Relaxed structures from a DFT study of a Ge dangling bond (backed by three Ge) near the interface of Al2O3 on Ge(001)

They can include metastable forms and reference structures, such as a clean host or a free molecule. Learned potentials proposed many of the starting structures, and made any amorphous part.

A reaction's end (Al52FGe96H5O90), relaxed in r2SCAN:
244
Lattice="11.3521 0 0 0 11.3521 0 0.9681 0.4424 29.8057" pbc="T T T"
O 8.55 8.768 0.073
Ge 5.054 10.577 0.428
Ge 2.096 1.969 0.504
Ge 4.43 4.239 0.47
Ge 7.518 1.426 0.694
Ge 10.622 4.878 0.722
Ge 1.101 6.542 0.804
Ge 7.493 7.459 0.821
Ge 9.912 9.724 0.867
Ge 3.383 0.323 1.883
Ge 6.007 2.939 1.908
Ge 0.327 3.032 1.902
Ge 3.107 5.74 1.944
Ge 5.863 8.8 1.977
Ge 8.876 5.858 2.087
Ge 0.271 8.475 2.062
Ge 8.805 0.063 2.196
Ge 1.791 10.118 3.213
Ge 4.501 7.247 3.324
Ge 10.324 1.55 3.38
Ge 1.792 4.299 3.449
Ge 7.373 4.41 3.362
Ge 4.67 1.593 3.492
Ge 7.37 9.993 3.539
Ge 10.219 7.229 3.611
Ge 0.398 0.127 4.772
Ge 8.838 2.968 4.77
Ge 5.965 5.847 4.776
Ge 3.119 8.671 4.755
Ge 6.017 0.124 4.9
Ge 3.191 2.938 4.894
Ge 0.346 5.736 4.855
Ge 8.802 8.636 4.97
Ge 10.256 4.343 6.247
Ge 4.589 4.415 6.247
Ge 1.731 7.226 6.224
Ge 4.562 10.035 6.231
Ge 10.287 10.094 6.244
Ge 1.773 1.506 6.282
Ge 7.458 1.553 6.261
Ge 7.376 7.187 6.301
Ge 6.008 2.972 7.649
Ge 8.874 0.139 7.686
Ge 0.317 2.931 7.672
Ge 3.156 5.814 7.659
Ge 8.836 5.757 7.66
Ge 0.308 8.624 7.651
Ge 5.972 8.64 7.684
Ge 3.182 11.428 7.677
Ge 4.612 1.51 9.075
Ge 10.276 1.534 9.125
Ge 1.746 4.363 9.091
Ge 7.431 4.354 9.079
Ge 4.557 7.222 9.086
Ge 10.241 7.191 9.083
Ge 1.742 10.022 9.058
Ge 7.429 10.056 9.097
Ge 6.002 5.793 10.44
Ge 3.151 2.88 10.49
Ge 8.816 2.932 10.511
Ge 11.669 5.784 10.521
Ge 3.124 8.621 10.49
Ge 8.826 8.601 10.515
Ge 0.368 11.442 10.482
Ge 6.044 11.494 10.543
Ge 4.625 4.317 11.804
Ge 10.235 4.333 11.915
Ge 7.359 7.184 11.924
Ge 10.301 10.039 11.872
Ge 4.535 10.057 11.867
Ge 1.754 1.453 11.984
Ge 7.469 1.549 12.026
Ge 1.723 7.236 11.951
Ge 3.189 5.694 13.167
Ge 11.59 2.831 13.341
Ge 8.779 5.731 13.31
Ge 5.904 8.648 13.28
Ge 5.987 3.017 13.375
Ge 11.683 8.717 13.394
Ge 3.222 11.408 13.444
Ge 8.964 11.418 13.353
Ge 1.767 4.276 14.558
Ge 4.488 7.112 14.642
Ge 10.163 7.248 14.642
Ge 7.3 10.163 14.609
Ge 4.766 1.433 14.816
Ge 7.527 4.265 14.883
Ge 10.329 1.43 14.986
Ge 1.782 10.051 14.991
Ge 11.626 5.727 15.788
Ge 3.047 2.741 15.999
Ge 6.291 6.067 15.975
Ge 8.562 8.606 15.962
Ge 2.75 8.073 16.13
Ge 8.349 2.272 16.157
Ge 6.515 0.518 16.269
Ge 0.689 0.346 16.552
O 1.296 6.945 16.747
O 7.391 7.351 16.666
H 10.929 4.955 16.92
O 1.758 1.867 17.065
H 6.412 9.769 17.219
O 8.991 9.571 17.354
F 3.842 10.524 17.433
O 3.393 3.656 17.518
O 6.088 3.211 17.575
O 3.56 7.965 17.632
O 5.733 5.929 17.704
O 8.744 2.49 17.936
O 6.159 9.256 18.004
O 11.662 11.006 18.093
Al 4.958 4.359 18.179
Al 1.815 3.17 18.533
Al 6.517 7.463 18.508
Al 4.389 9.24 18.505
Al 1.038 6.764 18.558
H 5.05 1.189 18.659
O 1.721 5.108 18.816
Al 7.071 2.532 18.864
O 11.424 3.058 18.974
Al 8.598 9.392 19.045
O 1.312 8.344 19.157
O 5.805 1.208 19.257
O 10.776 6.209 19.315
O 8.103 7.687 19.324
Al 11.778 9.8 19.389
Al 9.867 2.215 19.501
O 5.134 7.898 19.611
O 4.46 4.734 19.793
O 10.166 9.136 19.86
O 4.379 10.4 19.93
Al 11.186 4.567 20.04
O 7.703 10.564 20.011
O 8.148 1.753 20.119
O 6.905 3.817 20.095
O 2.544 3 20.171
Al 6.015 11.08 20.223
Al 2.761 4.914 20.312
Al 9.829 7.399 20.338
O 10.274 0.687 20.564
O 9.72 3.729 20.611
O 1.374 10.714 20.706
O 2.99 6.572 21.047
Al 3.093 10.505 21.142
Al 5.665 4.467 21.173
Al 4.547 7.564 21.242
Al 8.524 0.359 21.305
Al 8.162 3.228 21.349
O 1.09 4.931 21.268
Al 11.628 0.463 21.652
O 5.651 6.181 21.658
O 11.186 7.335 21.724
O 8.778 6.993 21.785
Al 2.718 2.431 21.865
Al 1.43 6.575 21.92
O 6.245 11.514 21.933
O 3.45 0.695 22.029
O 3.514 9.007 22.026
O 4.54 3.376 22.057
O 6.275 8.541 22.144
O 0.968 1.929 22.296
Al 7.077 6.982 22.296
O 8.595 1.793 22.438
O 7.271 4.326 22.436
O 8.509 10.4 22.661
Al 4.924 0.635 23.05
Al 10.027 7.111 23.056
Al 6.787 9.89 23.14
O 11.284 10.919 23.151
O 2.568 3.273 23.498
O 1.767 6.66 23.579
Al 4.29 3.51 23.817
Al 3.875 9.098 23.774
O 5.128 10.419 23.863
Al 0.883 2.713 24.036
O 7.419 6.497 23.976
Al 9.765 10.295 23.972
Al 8.815 1.899 24.146
Al 7.128 4.627 24.159
O 10.388 5.809 24.232
O 10.005 8.487 24.154
O 4.85 1.875 24.289
O 10.278 2.906 24.365
O 4.464 7.64 24.406
O 5.305 4.817 24.54
O 7.367 2.793 24.632
O 2.596 10.04 24.637
Al 1.055 10.938 24.561
Al 12.137 5.936 24.721
O 7.161 9.175 24.856
O 9.02 11.657 24.942
O 1.315 1.259 25.046
O 0.846 4.247 25.178
Al 9.95 4.397 25.378
Al 7.658 7.52 25.389
Al 4.92 6.378 25.452
O 11.207 10.097 25.568
O 8.177 4.743 25.709
Al 10.733 8.283 25.933
Al 5.183 1.516 26.04
O 12.038 7.007 26.127
O 6.585 0.425 26.176
Al 6.44 10.024 26.298
O 3.736 0.604 26.428
Al 7.312 3.273 26.381
O 9.066 7.684 26.412
Al 3.262 10.168 26.365
O 6.36 6.921 26.48
O 2.778 3.117 26.623
Al 2.14 1.462 26.749
O 3.793 5.902 26.726
Al 8.411 11.743 26.706
O 5.635 3.032 26.826
O 8.478 2.183 27.037
Al 0.928 3.85 26.957
O 10.461 4.047 27.041
O 2.781 8.523 26.958
O 4.896 9.632 26.968
O 1.711 10.987 27.214
Al 2.166 6.847 27.264
O 7.947 10.015 27.324
Al 11.282 10.601 27.428
O 10.013 0.427 27.529
O 11.968 2.184 27.507
Al 3.506 4.349 27.589
O 10.742 8.935 27.652
Al 10.16 2.294 27.785
O 1.801 5.099 27.851
Al 9.007 8.711 27.951
Al 6.418 6.847 28.285
Al 3.896 8.63 28.436
O 6.283 5.206 28.873
O 8.022 7.491 28.891
H 5.58 10.532 28.881
O 2.656 1.372 28.965
O 2.561 7.343 28.967
Al 2.151 11.06 28.987
O 5.262 7.804 29.076
H 11.007 5.054 29.155
O 11.784 10.83 29.297
O 3.987 3.782 29.35
O 9.693 2.584 29.479
O 3.307 9.936 29.454
O 7.358 0.747 29.678

A reaction's end (Al52FGe96H5O90), relaxed in r2SCAN:
244
Lattice="11.3521 0 0 0 11.3521 0 0.9681 0.4424 29.8057" pbc="T T T"
O 8.554 8.745 0.077
Ge 5.031 10.577 0.45
Ge 2.085 1.971 0.504
Ge 4.407 4.226 0.481
Ge 7.508 1.416 0.702
Ge 10.6 4.874 0.727
Ge 1.082 6.537 0.799
Ge 7.473 7.457 0.831
Ge 9.91 9.721 0.86
Ge 3.359 0.327 1.903
Ge 5.988 2.928 1.922
Ge 0.305 3.027 1.909
Ge 3.083 5.734 1.952
Ge 5.843 8.799 1.997
Ge 8.852 5.851 2.099
Ge 0.255 8.468 2.069
Ge 8.788 0.049 2.207
Ge 1.764 10.116 3.228
Ge 4.473 7.244 3.339
Ge 10.297 1.546 3.395
Ge 7.346 4.405 3.377
Ge 4.647 1.59 3.516
Ge 1.761 4.299 3.466
Ge 10.194 7.226 3.621
Ge 7.344 9.992 3.565
Ge 0.366 0.122 4.791
Ge 8.805 2.961 4.792
Ge 5.933 5.84 4.793
Ge 3.086 8.668 4.774
Ge 5.981 0.117 4.937
Ge 3.159 2.936 4.915
Ge 0.312 5.733 4.88
Ge 8.774 8.626 4.991
Ge 1.735 1.503 6.304
Ge 7.422 1.554 6.295
Ge 10.215 4.341 6.274
Ge 4.553 4.414 6.271
Ge 1.695 7.227 6.253
Ge 7.341 7.179 6.324
Ge 4.513 10.027 6.27
Ge 10.255 10.088 6.268
Ge 8.836 0.127 7.711
Ge 0.275 2.925 7.696
Ge 5.965 2.975 7.686
Ge 3.121 5.814 7.687
Ge 8.791 5.751 7.699
Ge 0.271 8.623 7.69
Ge 5.929 8.624 7.709
Ge 3.123 11.424 7.721
Ge 4.563 1.509 9.108
Ge 1.701 4.364 9.109
Ge 7.381 4.356 9.133
Ge 4.521 7.212 9.131
Ge 10.194 7.191 9.12
Ge 1.679 10.026 9.127
Ge 7.379 10.046 9.116
Ge 10.232 1.527 9.152
Ge 3.094 2.883 10.517
Ge 8.765 2.908 10.545
Ge 5.958 5.797 10.52
Ge 11.628 5.778 10.544
Ge 3.099 8.626 10.535
Ge 8.76 8.597 10.551
Ge 11.635 11.444 10.56
Ge 5.995 11.479 10.566
Ge 4.558 4.305 11.859
Ge 10.191 4.314 11.924
Ge 4.517 10.056 11.93
Ge 10.167 10.053 11.949
Ge 1.71 1.464 12.024
Ge 1.681 7.239 11.968
Ge 7.314 7.208 12.008
Ge 7.409 1.516 12.06
Ge 3.143 5.716 13.223
Ge 8.757 5.709 13.325
Ge 11.532 2.834 13.378
Ge 5.939 2.982 13.399
Ge 5.872 8.692 13.415
Ge 11.615 8.717 13.379
Ge 3.191 11.422 13.476
Ge 8.814 11.397 13.499
Ge 1.685 4.314 14.579
Ge 10.134 7.24 14.626
Ge 4.46 7.114 14.711
Ge 4.666 1.492 14.908
Ge 7.468 4.24 14.863
Ge 1.71 10.056 14.94
Ge 7.229 10.124 14.934
Ge 10.268 1.425 15.021
Ge 11.628 5.805 15.833
Ge 2.94 2.788 16.005
Ge 6.256 6.008 16.002
Ge 8.571 8.47 16.043
Ge 8.333 2.337 16.209
Ge 2.738 8.168 16.15
Ge 6.307 0.564 16.53
Ge 0.65 0.329 16.551
O 7.485 7.138 16.698
O 1.356 6.982 16.794
H 10.927 5.067 16.983
O 1.697 1.867 17.063
F 4.779 10.681 17.05
O 9.3 9.203 17.417
O 6.065 3.318 17.531
O 3.332 3.661 17.521
O 3.502 8.524 17.619
O 5.615 5.967 17.697
O 8.77 2.757 17.918
H 9.541 11.409 17.93
H 8.905 0.404 18.103
O 6.594 9.183 18.097
O 11.708 10.951 18.082
Al 4.886 4.378 18.176
O 6.355 0.895 18.368
Al 4.814 9.334 18.404
Al 1.773 3.183 18.56
Al 0.965 6.739 18.597
Al 6.579 7.4 18.553
Al 7.113 2.584 18.751
O 1.696 5.109 18.825
O 11.398 3.067 19.011
Al 8.427 9.285 18.983
O 1.243 8.289 19.218
O 10.735 6.178 19.355
O 8.129 7.523 19.415
Al 11.703 9.743 19.407
Al 9.865 2.225 19.544
O 5.128 7.884 19.547
O 4.484 10.556 19.713
O 4.405 4.735 19.789
O 10.079 9.129 19.891
Al 6.147 11.271 19.887
O 8.157 1.766 20.04
O 6.801 3.725 20.092
Al 11.134 4.566 20.093
O 7.749 10.53 20.052
O 2.508 3.005 20.179
Al 2.715 4.912 20.332
Al 9.784 7.396 20.354
O 10.261 0.706 20.588
O 9.673 3.733 20.649
O 1.395 10.71 20.651
O 2.968 6.571 21.05
Al 3.171 10.55 20.96
Al 5.603 4.449 21.159
Al 4.528 7.551 21.159
Al 8.429 0.364 21.288
Al 8.098 3.203 21.332
O 1.062 4.935 21.292
O 6.228 0.618 21.51
Al 11.639 0.433 21.619
O 5.62 6.165 21.61
O 8.791 6.925 21.836
O 11.186 7.357 21.756
O 3.464 0.707 21.925
Al 2.694 2.412 21.86
Al 1.416 6.588 21.931
O 3.596 9.062 21.887
O 4.484 3.378 22.047
O 6.334 8.465 22.159
O 0.959 1.899 22.298
Al 7.079 6.884 22.28
O 8.559 1.797 22.419
O 7.223 4.334 22.417
O 8.425 10.432 22.712
Al 5.042 0.75 22.805
Al 10.034 7.111 23.075
O 11.289 10.883 23.123
Al 6.856 9.706 23.238
O 2.544 3.249 23.506
O 1.783 6.634 23.589
Al 3.962 9.188 23.643
O 5.267 10.503 23.599
Al 4.262 3.5 23.812
Al 0.864 2.692 24.028
O 7.375 6.461 23.995
Al 9.77 10.304 23.951
Al 8.816 1.892 24.12
O 4.886 1.861 24.196
Al 7.099 4.606 24.157
O 9.965 8.496 24.169
O 10.386 5.817 24.26
O 10.271 2.901 24.352
O 4.485 7.745 24.395
O 5.266 4.826 24.52
Al 1.09 10.916 24.512
O 7.374 2.784 24.626
O 2.672 10.067 24.572
Al 12.14 5.922 24.726
O 7.137 9.104 24.935
O 9.056 11.661 24.94
O 1.302 1.236 25.035
O 0.827 4.232 25.182
Al 9.951 4.386 25.38
Al 4.891 6.419 25.407
Al 7.66 7.438 25.429
O 11.266 10.071 25.553
O 8.17 4.732 25.713
Al 5.206 1.486 25.945
Al 10.731 8.277 25.931
O 6.603 0.388 26.146
O 12.036 7.001 26.127
Al 3.279 10.152 26.327
O 3.75 0.597 26.369
Al 7.314 3.255 26.378
O 9.071 7.652 26.439
Al 6.461 9.999 26.364
O 6.331 6.891 26.496
O 2.774 3.111 26.608
Al 2.151 1.448 26.713
O 3.767 5.909 26.684
Al 8.427 11.734 26.691
O 5.63 2.998 26.774
Al 0.928 3.833 26.956
O 10.457 4.023 27.046
O 2.781 8.524 26.95
O 4.897 9.637 26.993
O 8.472 2.165 27.05
O 1.74 10.98 27.21
Al 2.16 6.845 27.253
O 7.968 10.014 27.356
Al 11.306 10.595 27.4
O 10.032 0.417 27.51
O 11.98 2.167 27.507
Al 3.5 4.351 27.561
O 10.743 8.939 27.643
Al 10.166 2.275 27.785
O 1.8 5.09 27.847
Al 9.018 8.696 27.967
Al 6.394 6.832 28.296
Al 3.878 8.63 28.44
O 6.27 5.192 28.891
O 8 7.489 28.903
H 5.558 10.53 28.903
O 2.674 1.362 28.973
O 2.533 7.345 28.962
Al 2.158 11.055 28.984
O 5.235 7.788 29.083
H 10.988 5.045 29.158
O 3.976 3.781 29.344
O 11.788 10.825 29.293
O 9.693 2.554 29.485
O 3.295 9.923 29.481
O 7.338 0.739 29.701

A reaction's end (Al52FGe96H5O90), relaxed in HSE06:
244
Lattice="11.3521 0 0 0 11.3521 0 0.9681 0.4424 29.8057" pbc="T T T"
O 8.535 8.752 0.078
Ge 5.016 10.579 0.44
Ge 2.06 1.969 0.526
Ge 4.39 4.243 0.483
Ge 7.47 1.437 0.676
Ge 10.604 4.899 0.744
Ge 1.081 6.565 0.813
Ge 7.471 7.464 0.828
Ge 9.881 9.722 0.864
Ge 3.356 0.338 1.897
Ge 5.979 2.957 1.913
Ge 0.314 3.059 1.927
Ge 3.085 5.764 1.956
Ge 5.85 8.82 1.987
Ge 8.855 5.879 2.103
Ge 0.247 8.498 2.072
Ge 8.786 0.092 2.175
Ge 1.763 10.151 3.216
Ge 4.48 7.28 3.331
Ge 10.296 1.581 3.383
Ge 7.344 4.434 3.364
Ge 4.643 1.622 3.499
Ge 1.771 4.336 3.468
Ge 7.353 10.033 3.538
Ge 10.195 7.257 3.621
Ge 0.377 0.166 4.775
Ge 8.814 3.008 4.772
Ge 5.948 5.885 4.778
Ge 3.1 8.72 4.752
Ge 5.998 0.163 4.902
Ge 3.176 2.978 4.906
Ge 0.325 5.777 4.867
Ge 8.786 8.682 4.973
Ge 1.712 7.284 6.216
Ge 4.536 10.089 6.236
Ge 10.271 10.142 6.249
Ge 1.747 1.553 6.287
Ge 7.433 1.602 6.26
Ge 10.226 4.391 6.253
Ge 4.574 4.464 6.253
Ge 7.356 7.235 6.303
Ge 3.139 5.883 7.642
Ge 3.166 0.141 7.691
Ge 8.857 0.199 7.677
Ge 0.296 2.989 7.671
Ge 5.997 3.027 7.656
Ge 8.82 5.819 7.675
Ge 0.303 8.683 7.654
Ge 5.952 8.696 7.678
Ge 4.588 1.593 9.092
Ge 10.252 1.596 9.12
Ge 7.417 4.409 9.094
Ge 1.721 4.451 9.065
Ge 4.533 7.285 9.079
Ge 10.241 7.257 9.09
Ge 1.727 10.085 9.072
Ge 7.409 10.122 9.077
Ge 5.977 5.863 10.431
Ge 0.352 0.172 10.477
Ge 6.033 0.209 10.534
Ge 3.121 3.007 10.476
Ge 8.824 3.005 10.53
Ge 11.667 5.85 10.534
Ge 3.114 8.68 10.503
Ge 8.829 8.697 10.491
Ge 4.563 4.454 11.829
Ge 1.709 1.599 11.94
Ge 7.367 7.263 11.859
Ge 4.531 10.129 11.861
Ge 10.279 10.138 11.875
Ge 7.46 1.611 12.018
Ge 10.267 4.384 11.951
Ge 1.713 7.302 11.979
Ge 5.943 8.706 13.233
Ge 5.954 3.11 13.305
Ge 3.147 5.795 13.291
Ge 8.797 5.842 13.255
Ge 3.16 11.546 13.324
Ge 9.02 0.216 13.387
Ge 11.596 2.899 13.442
Ge 11.634 8.77 13.376
Ge 7.426 10.142 14.535
Ge 4.665 1.571 14.708
Ge 1.751 4.362 14.702
Ge 4.564 7.231 14.663
Ge 10.175 7.275 14.659
Ge 7.492 4.384 14.765
Ge 1.657 10.272 14.815
Ge 10.176 1.655 15.154
F 4.639 10.083 15.789
Ge 6.536 0.6 15.877
Ge 11.521 5.742 15.915
Ge 3.28 8.876 15.908
Ge 6.286 6.097 15.988
Ge 8.591 8.611 15.999
Ge 3.095 2.819 16.109
Ge 8.002 2.534 16.349
Ge 0.612 0.42 16.582
O 7.418 7.351 16.687
H 10.634 4.803 16.763
O 0.971 6.94 16.914
O 1.795 1.886 17.112
H 6.149 9.544 17.126
H 6.139 0.268 17.309
O 6.395 3.168 17.365
O 8.931 9.609 17.38
O 3.213 8.832 17.627
O 3.585 3.551 17.656
O 5.792 5.878 17.722
O 6.048 9.132 17.989
O 11.805 10.854 18.049
O 8.712 2.324 18.054
Al 5.256 4.23 18.388
Al 6.569 7.386 18.518
Al 1.849 3.125 18.596
Al 0.92 6.7 18.617
Al 4.436 9.05 18.772
Al 7.037 2.379 18.94
O 1.645 5.029 18.86
O 11.421 2.988 19.02
O 5.795 1.199 19.145
Al 8.61 9.409 19.075
O 10.686 6.131 19.38
O 8.095 7.707 19.36
O 1.307 8.164 19.433
Al 11.842 9.69 19.396
Al 9.853 2.191 19.544
O 6.587 3.9 19.737
O 5.115 7.709 19.655
O 4.367 4.775 19.822
O 10.183 9.106 19.842
O 4.37 10.372 19.925
O 7.686 10.585 20.007
Al 11.216 4.522 20.056
O 2.507 2.99 20.248
Al 5.99 11.229 20.163
O 8.079 1.849 20.333
Al 2.713 4.907 20.356
Al 9.829 7.381 20.37
O 10.222 0.653 20.559
O 9.765 3.685 20.693
O 1.366 10.683 20.716
Al 5.612 4.396 21.132
O 3.004 6.528 21.156
Al 3.083 10.472 21.157
O 1.064 4.958 21.309
Al 4.555 7.467 21.349
Al 8.469 11.652 21.358
Al 11.589 0.42 21.649
Al 8.381 3.089 21.591
O 5.669 6.081 21.715
O 8.763 6.957 21.802
O 11.143 7.344 21.753
Al 2.719 2.368 21.888
Al 1.401 6.62 21.919
O 6.264 11.492 21.933
O 3.458 0.644 22.041
O 3.515 8.978 22.037
O 4.57 3.273 22.069
O 6.224 8.457 22.148
O 0.961 1.864 22.325
O 7.267 4.195 22.339
Al 7.076 6.932 22.297
O 8.771 1.646 22.572
O 8.476 10.305 22.669
Al 4.939 0.594 23.047
Al 10.012 7.071 23.075
Al 6.757 9.814 23.131
O 11.263 10.864 23.155
O 2.579 3.219 23.506
O 1.686 6.719 23.59
Al 4.302 3.436 23.815
Al 3.86 9.057 23.788
O 5.129 10.369 23.852
Al 0.893 2.672 24.049
O 7.421 6.414 23.96
Al 9.75 10.225 23.961
Al 7.113 4.556 24.1
O 10.37 5.763 24.241
O 9.976 8.435 24.183
O 4.847 1.807 24.309
Al 8.861 1.815 24.284
O 10.292 2.87 24.414
O 4.441 7.574 24.383
O 5.306 4.754 24.527
O 7.37 2.741 24.564
O 2.594 10.017 24.645
Al 1.042 10.896 24.563
Al 12.119 5.912 24.721
O 7.131 9.087 24.847
O 9.025 11.541 24.979
O 1.311 1.216 25.052
O 0.866 4.224 25.172
Al 9.933 4.37 25.386
Al 4.899 6.32 25.445
Al 7.647 7.44 25.386
O 11.219 10.04 25.581
O 8.156 4.684 25.669
Al 10.713 8.24 25.943
Al 5.183 1.447 26.055
O 12.013 6.967 26.14
O 6.585 11.707 26.173
Al 7.309 3.212 26.319
Al 6.423 9.955 26.28
O 9.045 7.618 26.422
Al 3.238 10.145 26.374
O 3.719 0.577 26.462
O 6.339 6.862 26.473
O 2.755 3.093 26.67
O 3.761 5.867 26.72
Al 8.402 11.652 26.717
Al 2.118 1.435 26.754
O 5.675 2.945 26.819
O 8.527 2.119 26.877
O 4.872 9.594 26.943
Al 0.904 3.827 26.951
O 10.447 4.035 27.04
O 2.754 8.5 26.96
O 1.691 10.967 27.221
Al 2.136 6.831 27.268
O 7.918 9.945 27.322
Al 11.266 10.555 27.433
O 11.932 2.155 27.48
Al 3.434 4.352 27.627
O 9.986 11.723 27.566
O 10.709 8.893 27.653
Al 10.139 2.257 27.754
O 1.756 5.086 27.861
Al 8.983 8.654 27.949
Al 6.394 6.82 28.283
Al 3.875 8.606 28.428
O 6.239 5.194 28.887
O 7.997 7.463 28.911
H 5.54 10.52 28.898
O 2.59 1.363 29.009
O 2.548 7.318 28.97
Al 2.132 11.042 28.991
O 5.246 7.792 29.057
H 10.988 5.058 29.178
O 11.771 10.781 29.292
O 9.587 2.591 29.405
O 3.947 3.78 29.372
O 3.294 9.921 29.436
O 7.302 0.758 29.691
